Calculated properties

Hf3Zr3CoSb2 [P-62m] / r2SCAN+rVV10 / near-Fermi-level density of states (DOS, window half-width ≈ 0.2 eV) 0.666 states/eV per atom
Nb3B2 [P4/mbm], +1.2% biaxial strain in the (001) plane / BEEF-vdW / near-Fermi-level density of states (DOS, window half-width ≈ 0.2 eV) 0.274 states/eV per atom
Ag3Pt [Pm-3m], +3.6% shear strain between [001] and [110] / hybrid DFT (HSE06) / near-Fermi-level density of states (DOS, window half-width ≈ 0.2 eV) 0.240 states/eV per atom / Fermi-surface average of vF 11.57 10⁵ m/s
L12 Cu3Au [Pm-3m], +3.6% shear strain between [001] and [110] / hybrid DFT (HSE06) / near-Fermi-level density of states (DOS, window half-width ≈ 0.2 eV) 0.230 states/eV per atom / Fermi-surface average of vF 11.07 10⁵ m/s
W2Co3Ag3 [Amm2], at 7.5 GPa / DFT-PBEsol / near-Fermi-level density of states (DOS, window half-width ≈ 0.2 eV) 0.984 states/eV per atom
CuPd5P [P4/mmm] / DFT (r2SCAN) / near-Fermi-level density of states (DOS, window half-width ≈ 0.2 eV) 0.463 states/eV per atom
titanium(II) selenide [Pnma], -3.6% biaxial strain in the (001) plane, other dimensions held / LAK / near-Fermi-level density of states (DOS, window half-width ≈ 0.2 eV) 0.457 states/eV per atom
SnTi3 [Pm-3m], +1.12% shear strain between [110] and [001] / DFT (r2SCAN) / near-Fermi-level density of states (DOS, window half-width ≈ 0.2 eV) 1.217 states/eV per atom / strain energy 0.691 meV atom⁻¹ / shearing stress 1.092 GPa
Au4AgIn [Cmmm] / HISS (remark: doubtful: the k-mesh, or the interpolation on it, may be too coarse) / near-Fermi-level density of states (DOS, window half-width ≈ 0.2 eV) 0.238 states/eV per atom
Fe7Al [I4/mmm], +1.2% biaxial strain in the (001) plane / hybrid DFT (HSE06) / near-Fermi-level density of states (DOS, window half-width ≈ 0.2 eV) 0.423 states/eV per atom / spin polarization P close to the Fermi level -43.69 % / largest on-site spin moment 2.876 μ_B
Pd3Si4 [R-3m], -1.2% biaxial strain in the (0001) plane / DFT-PBEsol / near-Fermi-level density of states (DOS, window half-width ≈ 0.2 eV) 0.337 states/eV per atom / strain energy 3.334 meV atom⁻¹ / mean in-plane stress σ∥ (positive = tensile) -2.826 GPa
VReFe4 [F-43m] / WC / near-Fermi-level density of states (DOS, window half-width ≈ 0.2 eV) 1.606 states/eV per atom / spin polarization P close to the Fermi level -1.10 % / largest on-site spin moment 1.482 μ_B
Pt6CrV [P4/mmm], -0.75% biaxial strain in the (001) plane / hybrid DFT (HSE06) (remark: doubtful: the cells may be in different spin or electronic states, so their differences needn't come from the stated change) / near-Fermi-level density of states (DOS, window half-width ≈ 0.2 eV) 0.605 states/eV per atom / spin polarization P close to the Fermi level 25.98 % / largest on-site spin moment 3.494 μ_B / strain energy 0.927 meV atom⁻¹
ZnPd6Ta [P4/mmm] / DFT-PBEsol / near-Fermi-level density of states (DOS, window half-width ≈ 0.2 eV) 0.427 states/eV per atom / G_Hill 79.94 GPa / Hill-averaged Young's modulus 212.0 GPa / C11 272.8 GPa / C12 176.8 GPa / C13 168.2 GPa
CuPt-ordered InAs0.5Sb0.5, at 4 GPa / DFT (r2SCAN) / near-Fermi-level density of states (DOS, window half-width ≈ 0.2 eV) 0.017 states/eV per atom
Al4N2AsSb [Pmm2], -1% biaxial strain in the (100) plane / r2SCAN+SOC / near-Fermi-level density of states (DOS, window half-width ≈ 0.2 eV) 0.213 states/eV per atom
Co3FeSi2 [C2/m], at 10 GPa / HSE12s / near-Fermi-level density of states (DOS, window half-width ≈ 0.2 eV) 0.089 states/eV per atom / spin polarization P close to the Fermi level 99.65 % / largest on-site spin moment 3.423 μ_B
NbBi2CaO6 [R3] / SCAN / near-Fermi-level density of states (DOS, window half-width ≈ 0.2 eV) 0.212 states/eV per atom
Hf3Fe2Si4 [C2/m] / DFT (r2SCAN) / near-Fermi-level density of states (DOS, window half-width ≈ 0.2 eV) 0.434 states/eV per atom
LaIrAl6 [P4/mmm] / DFT (r2SCAN) / near-Fermi-level density of states (DOS, window half-width ≈ 0.2 eV) 0.329 states/eV per atom
IrGd5LaSe2 [Amm2] / DFT-PBEsol / near-Fermi-level density of states (DOS, window half-width ≈ 0.2 eV) 1.136 states/eV per atom / spin polarization P close to the Fermi level -26.69 % / largest on-site spin moment 7.083 μ_B
Nb4Zr [C2/m] / vdW-DF-cx / near-Fermi-level density of states (DOS, window half-width ≈ 0.2 eV) 1.582 states/eV per atom
Cu2Ag2EuNaGe4 [C222] / HSEsol / near-Fermi-level density of states (DOS, window half-width ≈ 0.2 eV) 0.325 states/eV per atom / largest on-site spin moment 6.904 μ_B
CoPd2TiSi4 [Pm] / DFT-PBEsol / near-Fermi-level density of states (DOS, window half-width ≈ 0.2 eV) 0.452 states/eV per atom